DFT results

Q: What does PBEsol give for MnCa2SbO6 in C2/m (shear strain of +2.4% between the [001] and [010] directions) (remark: not the ground state; doubtful: the gap is so narrow that the bands may be inverted)?
A: The electron effective mass is 0.80 m0.

Q: What does v2-sregTM give for Sc4AgGa2In in R-3m (at 8 GPa)?
A: The calculated band gap E_g is 0.00 eV.

Q: What does r2SCAN give for Al6GaNP6 in Cm?
A: The calculated lowest direct bandgap is 1.484 eV.

Q: What does HSE06 give for YRhH6 in R-3m (-3% uniaxial strain along [0001])?
A: The calculated lowest direct bandgap is 3.072 eV, the strain energy E_s is 2.937 meV per atom and the stress along the uniaxial loading direction (positive for tension) is -3.626 GPa.